Calculated properties

We ran r2SCAN on Co$_4$ZnGe$_2$ (R$\bar{3}$m) and found that its magnetization M is 0.00 μB per atom.
We ran r2SCAN on Y$_2$CoNi$_2$ (Immm) and found that its magnetization M is 0.00 μB per atom.
We ran r2SCAN on Fe$_7$PtN$_2$ (Fm$\bar{3}$m) and found that its magnetization M is 1.95 μB per atom.
We ran r2SCAN on K3Cd2PuO6 (C2/m) and found that its magnetization M is 0.00 μB per atom.
We ran r2SCAN on GdAuPb (F-43m) and found that its magnetization M is 0.00 μB per atom.
When Suzuki-phase Na$_6$MnBr$_8$ is calculated with r2SCAN+U+rVV10, the magnetization M is 0.00 μB per atom.
We ran r2SCAN on Sc$_4$HfIn$_5$ (P4/mmm) and found that its magnetization M is 0.00 μB per atom.
We ran r2SCAN+U on K$_4$Fe$_4$(PO$_4$)$_5$ (Cc) and found that its magnetization M is 0.00 μB per atom.